DFT results

At the PET-MAD-S 1.6 (machine-learned potential) level, V2GaC in R-3m, rhombohedral shows an elastic modulus C44 of 104.2 GPa, a Voigt-Reuss-Hill Poisson ratio ν_VRH of 0.219, an isotropic aggregate V_P of 6.687 km s⁻¹, a transverse wave speed c_T in a polycrystalline solid of 4.013 km s⁻¹ and a Debye temperature (elastic) of 579.3 K.